Relaxed structures from a DFT study of Cu substituting for Ti at the Σ3 (112)[1-10] symmetric tilt grain boundary in rock-salt TiN

They can include metastable forms and reference structures, such as a clean host or a free molecule. Learned potentials proposed many of the starting structures, and made any amorphous part.

A slab (CuN120Ti119), relaxed in r2SCAN with the first 40 atoms held:
240
Lattice="5.9852 7.3304 0 -5.9852 7.3304 0 0 0 39.68" pbc="T T F"
N 0.75 2.449 18.361
N -2.242 9.779 18.361
N 0.75 9.779 18.361
N 3.743 9.779 18.361
Ti -2.242 6.079 18.452
Ti 0.75 6.079 18.452
Ti 3.743 6.079 18.452
Ti 0.75 13.409 18.452
Ti -0.746 1.208 19.021
Ti -3.738 8.538 19.021
Ti -0.746 8.538 19.021
Ti 2.247 8.538 19.021
N -3.738 4.833 19.073
N -0.746 4.833 19.073
N 2.247 4.832 19.073
N -0.746 12.163 19.073
Ti -2.242 3.813 20.274
Ti 0.75 3.812 20.274
N -5.235 7.529 20.27
N -2.242 7.529 20.27
N 0.75 7.529 20.27
N 3.743 7.529 20.27
Ti -2.242 11.143 20.274
Ti 0.75 11.143 20.274
Ti -0.746 1.197 21.525
N -3.738 4.823 21.477
N -0.746 4.823 21.477
N 2.247 4.823 21.477
Ti -3.738 8.526 21.525
Ti -0.746 8.527 21.525
Ti 2.247 8.527 21.525
N -0.746 12.153 21.477
Ti -2.242 6.064 22.105
Ti 0.75 6.064 22.105
Ti 3.743 6.064 22.105
Ti 0.75 13.394 22.105
N 0.75 2.441 22.181
N -2.242 9.771 22.181
N 0.75 9.771 22.181
N 3.743 9.771 22.181
N -2.244 4.722 6.444
N 3.741 4.745 6.506
N 0.748 4.78 6.525
N 0.749 12.111 6.526
Ti 2.228 3.747 7.15
Ti -0.809 3.8 7.17
Ti -0.731 11.077 7.151
Ti 2.306 11.13 7.17
Cu -2.244 6.14 7.896
N 0.758 2.368 7.976
Ti 0.747 5.948 8.022
Ti 3.741 5.988 7.98
N -2.244 9.701 7.984
N 0.739 9.698 7.976
N 3.742 9.721 7.972
Ti 0.751 13.279 8.022
Ti -0.733 1.271 8.792
N 2.249 4.859 8.836
Ti -3.713 8.589 8.848
Ti -0.775 8.589 8.848
Ti 2.229 8.602 8.792
N -0.752 12.19 8.836
N -3.8 4.828 8.875
N -0.687 4.827 8.875
N -2.244 7.291 9.603
N -5.222 7.304 9.659
N 0.734 7.305 9.658
N 3.741 7.306 9.668
Ti -2.245 10.987 9.735
Ti -2.244 3.638 9.762
Ti 0.782 3.609 9.774
Ti 0.714 10.94 9.774
N -0.747 2.377 10.534
Ti -3.714 6.09 10.54
Ti -0.777 6.092 10.539
Ti 2.231 6.094 10.55
N -3.725 9.699 10.547
N -0.763 9.699 10.547
N 2.245 9.708 10.534
Ti -0.736 13.424 10.55
Ti 0.735 1.153 11.382
N -2.244 4.858 11.434
N 0.75 4.858 11.433
N 3.742 4.857 11.436
Ti -2.244 8.528 11.449
Ti 0.763 8.482 11.382
Ti 3.742 8.494 11.387
N 0.747 12.188 11.433
Ti -0.746 3.625 12.285
Ti 2.24 3.608 12.297
N -3.739 7.288 12.283
N -0.749 7.287 12.282
N 2.248 7.288 12.287
N 5.235 7.287 12.287
Ti -0.741 10.939 12.297
Ti 2.243 10.956 12.285
N 0.747 2.396 13.145
Ti -2.243 6.045 13.146
Ti 0.743 6.055 13.144
Ti 3.74 6.059 13.148
N 0.752 9.727 13.144
N 3.742 9.728 13.138
Ti 0.754 13.385 13.144
N -2.244 9.729 13.154
Ti -0.741 1.19 14.019
N -3.741 4.849 14.022
N -0.746 4.849 14.022
N 2.245 4.848 14.02
Ti -3.737 8.51 14.013
Ti -0.749 8.51 14.013
Ti 2.242 8.521 14.018
N -0.747 12.179 14.02
Ti -2.242 3.621 14.86
Ti 0.748 3.63 14.868
N -5.236 7.279 14.867
N -2.243 7.279 14.864
N 0.751 7.279 14.867
N 3.743 7.282 14.863
Ti -2.242 10.946 14.853
Ti 0.754 10.959 14.869
N -0.747 2.406 15.723
N -3.741 9.735 15.723
N -0.745 9.735 15.723
N 2.247 9.737 15.723
Ti -3.738 6.088 15.78
Ti -0.747 6.088 15.781
Ti 2.248 6.085 15.781
Ti -0.747 13.415 15.78
Ti 0.748 1.179 16.57
N -2.243 4.864 16.62
N 0.75 4.863 16.622
N 3.743 4.857 16.616
Ti -2.241 8.509 16.576
Ti 0.754 8.509 16.57
Ti 3.742 8.507 16.566
N 0.75 12.193 16.622
Ti -0.746 3.624 17.486
Ti 2.247 3.625 17.49
N -3.739 7.27 17.475
N -0.746 7.269 17.476
N 2.247 7.269 17.476
N 5.238 7.269 17.475
Ti -0.746 10.955 17.489
Ti 2.248 10.955 17.487
Ti -0.746 3.61 23.061
Ti 2.247 3.61 23.06
N -3.739 7.261 23.071
N -0.746 7.261 23.071
N 2.246 7.261 23.071
N 5.239 7.261 23.071
Ti -0.745 10.94 23.061
Ti 2.247 10.94 23.061
N -2.242 4.852 23.927
N 0.75 4.852 23.927
N 3.743 4.852 23.927
N 0.75 12.182 23.927
Ti 0.751 1.172 23.974
Ti -2.242 8.502 23.974
Ti 0.75 8.502 23.974
Ti 3.743 8.502 23.973
N -0.746 2.395 24.826
Ti -3.738 6.08 24.763
Ti -0.745 6.08 24.763
Ti 2.247 6.08 24.763
N -3.739 9.725 24.826
N -0.746 9.725 24.826
N 2.246 9.725 24.826
Ti -0.746 13.411 24.763
Ti -2.243 3.621 25.684
Ti 0.75 3.621 25.684
N -5.235 7.269 25.681
N -2.243 7.269 25.681
N 0.75 7.269 25.681
N 3.743 7.269 25.681
Ti -2.243 10.951 25.684
Ti 0.75 10.951 25.684
Ti -0.747 1.166 26.534
N -3.739 4.838 26.525
N -0.747 4.838 26.524
N 2.246 4.838 26.524
Ti -3.74 8.496 26.534
Ti -0.747 8.496 26.534
Ti 2.246 8.496 26.534
N -0.747 12.168 26.524
N 0.749 2.394 27.403
Ti -2.243 6.041 27.387
Ti 0.749 6.041 27.387
Ti 3.742 6.041 27.387
N -2.243 9.725 27.403
N 0.749 9.725 27.403
N 3.742 9.725 27.403
Ti 0.749 13.371 27.387
N -3.74 7.289 28.249
N -0.747 7.289 28.249
N 2.246 7.289 28.249
N 5.238 7.289 28.249
Ti -0.747 3.597 28.287
Ti 2.246 3.597 28.287
Ti -0.747 10.928 28.287
Ti 2.245 10.928 28.287
Ti 0.748 1.195 29.134
N -2.243 4.811 29.137
N 0.749 4.811 29.137
N 3.742 4.811 29.137
Ti -2.244 8.526 29.134
Ti 0.748 8.526 29.134
Ti 3.741 8.526 29.134
N 0.749 12.141 29.137
Ti -3.74 6.063 29.932
Ti -0.747 6.063 29.932
Ti 2.245 6.063 29.932
Ti -0.747 13.393 29.932
N -0.747 2.406 30.019
N -3.74 9.736 30.019
N -0.747 9.736 30.019
N 2.245 9.736 30.019
N -5.236 7.293 30.848
N -2.244 7.293 30.848
N 0.749 7.293 30.848
N 3.742 7.293 30.848
Ti -2.243 3.68 30.865
Ti 0.749 3.68 30.865
Ti -2.243 11.011 30.865
Ti 0.749 11.011 30.865
Ti -0.748 1.086 31.709
N -3.74 4.791 31.724
N -0.747 4.791 31.724
N 2.246 4.791 31.724
Ti -3.74 8.416 31.709
Ti -0.748 8.416 31.709
Ti 2.245 8.416 31.709
N -0.747 12.121 31.724
Ti -2.244 6.165 32.513
Ti 0.748 6.164 32.513
Ti 3.741 6.165 32.513
Ti 0.748 13.495 32.513
N -3.74 7.18 33.174
N -0.748 7.18 33.174
N 2.245 7.18 33.174
N 5.238 7.18 33.174

A slab (CuN120Ti119), relaxed in r2SCAN with the first 40 atoms held:
240
Lattice="5.9852 7.3304 0 -5.9852 7.3304 0 0 0 39.68" pbc="T T F"
N 0.75 2.449 18.361
N -2.242 9.779 18.361
N 0.75 9.779 18.361
N 3.743 9.779 18.361
Ti -2.242 6.079 18.452
Ti 0.75 6.079 18.452
Ti 3.743 6.079 18.452
Ti 0.75 13.409 18.452
Ti -0.746 1.208 19.021
Ti -3.738 8.538 19.021
Ti -0.746 8.538 19.021
Ti 2.247 8.538 19.021
N -3.738 4.833 19.073
N -0.746 4.833 19.073
N 2.247 4.832 19.073
N -0.746 12.163 19.073
Ti -2.242 3.813 20.274
Ti 0.75 3.812 20.274
N -5.235 7.529 20.27
N -2.242 7.529 20.27
N 0.75 7.529 20.27
N 3.743 7.529 20.27
Ti -2.242 11.143 20.274
Ti 0.75 11.143 20.274
Ti -0.746 1.197 21.525
N -3.738 4.823 21.477
N -0.746 4.823 21.477
N 2.247 4.823 21.477
Ti -3.738 8.526 21.525
Ti -0.746 8.527 21.525
Ti 2.247 8.527 21.525
N -0.746 12.153 21.477
Ti -2.242 6.064 22.105
Ti 0.75 6.064 22.105
Ti 3.743 6.064 22.105
Ti 0.75 13.394 22.105
N 0.75 2.441 22.181
N -2.242 9.771 22.181
N 0.75 9.771 22.181
N 3.743 9.771 22.181
N -2.245 4.161 6.117
N 3.74 4.726 6.51
N 0.74 4.768 6.523
N 0.756 12.099 6.523
Ti -0.818 3.702 7.118
Ti 2.218 3.724 7.146
Ti 2.313 11.033 7.118
Ti -0.723 11.054 7.146
N 0.755 2.346 7.965
Ti 0.727 5.893 8.026
Ti 3.74 5.966 7.977
N -2.244 9.679 7.989
N 0.741 9.676 7.965
Ti 0.768 13.223 8.026
N 3.741 9.691 8.062
Ti -0.729 1.262 8.812
N -3.77 4.821 8.836
N -0.719 4.821 8.836
N 2.239 4.846 8.828
Ti 2.224 8.592 8.812
N -0.743 12.176 8.828
Ti -3.7 8.607 8.915
Ti -0.79 8.607 8.915
N -5.213 7.297 9.648
N 0.724 7.297 9.648
Ti -2.245 3.668 9.725
N 3.741 7.288 9.673
N -2.245 7.352 9.689
Ti -2.246 11 9.739
Ti 0.759 3.612 9.768
Ti 0.737 10.942 9.768
N -0.75 2.374 10.539
Ti -3.687 6.098 10.495
Ti -0.804 6.098 10.494
Ti 2.221 6.088 10.548
N 2.247 9.704 10.539
Ti -0.726 13.418 10.547
N -3.73 9.715 10.564
N -0.759 9.715 10.564
Ti 0.74 1.145 11.396
N -2.244 4.855 11.422
N 0.742 4.859 11.428
N 3.741 4.858 11.437
Ti 0.758 8.474 11.395
Ti 3.741 8.492 11.387
N 0.754 12.189 11.428
Ti -2.244 8.525 11.472
Ti -0.744 3.625 12.281
Ti 2.242 3.603 12.296
N -3.738 7.285 12.284
N -0.75 7.285 12.283
N 2.245 7.284 12.286
N 5.236 7.284 12.287
Ti -0.744 10.934 12.296
Ti 2.241 10.956 12.28
N 0.744 2.397 13.145
Ti -2.244 6.044 13.141
Ti 0.739 6.052 13.142
Ti 3.739 6.059 13.143
N 0.754 9.727 13.145
N 3.741 9.729 13.137
Ti 0.757 13.382 13.143
N -2.244 9.737 13.172
Ti -0.743 1.188 14.017
N -3.739 4.848 14.02
N -0.748 4.848 14.02
N 2.244 4.848 14.02
Ti -3.739 8.518 14.022
Ti -0.747 8.518 14.023
Ti 2.243 8.519 14.016
N -0.746 12.178 14.019
Ti -2.243 3.621 14.857
Ti 0.744 3.631 14.867
N -5.235 7.277 14.865
N -2.243 7.279 14.865
N 0.749 7.277 14.864
N 3.742 7.28 14.862
Ti -2.242 10.951 14.856
Ti 0.757 10.959 14.867
N -0.747 2.405 15.722
N -3.741 9.738 15.726
N -0.745 9.738 15.726
N 2.246 9.736 15.722
Ti -3.738 6.087 15.78
Ti -0.747 6.086 15.781
Ti 2.247 6.087 15.782
Ti -0.747 13.417 15.781
Ti 0.748 1.177 16.57
N -2.243 4.863 16.619
N 0.749 4.863 16.622
N 3.742 4.86 16.619
Ti -2.241 8.508 16.579
Ti 0.752 8.508 16.569
Ti 3.742 8.508 16.564
N 0.75 12.194 16.622
Ti -0.747 3.625 17.487
Ti 2.246 3.625 17.489
N -3.74 7.269 17.475
N -0.746 7.269 17.476
N 2.248 7.269 17.477
N 5.237 7.27 17.476
Ti -0.745 10.955 17.488
Ti 2.248 10.956 17.487
Ti -0.746 3.61 23.06
Ti 2.247 3.61 23.061
N -3.739 7.261 23.071
N -0.745 7.261 23.071
N 2.247 7.261 23.071
N 5.239 7.261 23.071
Ti -0.745 10.94 23.062
Ti 2.247 10.94 23.06
N -2.242 4.853 23.927
N 0.751 4.852 23.927
N 3.743 4.853 23.927
N 0.75 12.183 23.927
Ti 0.751 1.171 23.974
Ti -2.242 8.502 23.975
Ti 0.751 8.502 23.974
Ti 3.744 8.502 23.974
N -0.746 2.395 24.826
Ti -3.739 6.079 24.763
Ti -0.744 6.079 24.763
Ti 2.248 6.082 24.763
N -3.738 9.726 24.826
N -0.746 9.726 24.826
N 2.247 9.725 24.826
Ti -0.746 13.412 24.763
Ti -2.243 3.621 25.683
Ti 0.753 3.621 25.685
N -5.235 7.27 25.681
N -2.243 7.27 25.681
N 0.75 7.27 25.681
N 3.743 7.269 25.683
Ti -2.242 10.956 25.684
Ti 0.748 10.952 25.685
Ti -0.746 1.166 26.535
N -3.74 4.838 26.523
N -0.746 4.838 26.523
N 2.247 4.837 26.529
Ti -3.74 8.5 26.532
Ti -0.746 8.5 26.533
Ti 2.245 8.497 26.534
N -0.748 12.168 26.529
N 0.75 2.395 27.403
Ti -2.243 6.041 27.383
Ti 0.752 6.04 27.387
Ti 3.741 6.042 27.391
N -2.243 9.724 27.403
N 0.749 9.726 27.403
N 3.742 9.726 27.403
Ti 0.746 13.37 27.387
N -3.743 7.29 28.242
N -0.744 7.29 28.242
N 2.249 7.288 28.249
N 5.235 7.288 28.249
Ti -0.744 3.598 28.28
Ti 2.25 3.592 28.299
Ti -0.751 10.922 28.299
Ti 2.242 10.928 28.281
Ti 0.738 1.193 29.132
N -2.243 4.809 29.129
N 0.75 4.81 29.137
N 3.742 4.814 29.147
Ti -2.244 8.516 29.131
Ti 0.759 8.523 29.132
Ti 3.741 8.53 29.139
N 0.748 12.14 29.137
Ti -3.743 6.065 29.927
Ti -0.744 6.065 29.927
Ti 2.246 6.064 29.943
Ti -0.749 13.394 29.943
N -0.745 2.407 30.015
N -3.735 9.742 30.026
N -0.752 9.742 30.027
N 2.243 9.738 30.015
Ti -2.243 3.664 30.846
N -5.248 7.285 30.844
N -2.244 7.284 30.823
N 0.761 7.285 30.845
Ti 0.737 3.689 30.867
N 3.741 7.296 30.858
Ti -2.244 11.027 30.91
Ti 0.76 11.02 30.867
Ti -0.745 1.089 31.714
N -3.741 4.796 31.733
N -0.745 4.796 31.734
N 2.246 4.808 31.725
Ti -3.748 8.43 31.654
Ti -0.74 8.43 31.654
Ti 2.242 8.419 31.714
N -0.748 12.138 31.725
Ti -2.244 6.096 32.44
Ti 0.73 6.179 32.518
Ti 3.741 6.18 32.535
Ti 0.767 13.51 32.517
N -3.734 7.201 33.235
N -0.754 7.202 33.235
N 2.239 7.192 33.183
N 5.243 7.192 33.183
Cu -2.244 8.373 33.738
